Computed values

We ran r²SCAN on orthorhombic yttrium fluorosulfide (YSF) [Pnma, no. 62] (T = 300 K) and found that its third-order force as a percentage of the second-order force for classical thermal displacements is 17, its percentage contribution of four-phonon processes to the scattering of heat-carrying phonons is 15 and its wave-like tunneling share of κ_L in percent is 6.